r2SCAN gives HgTlInSnBr$_{4}$ (Cm) an electron effective mass m* of 0.35 mₑ. r2SCAN gives LuGa$_{2}$AlO$_{6}$ (R$\bar{3}$) an electron effective mass m* of 0.35 mₑ. PBEsol predicts that Li$_{2}$BeGeSe$_{4}$ (I$\bar{4}$) has an electron effective mass m* of 0.64 mₑ. r2SCAN predicts that CsRb$_{2}$Ir$_{3}$Te$_{6}$ (Cm) (remark: doubtful) has an electron effective mass m* of 0.29 mₑ.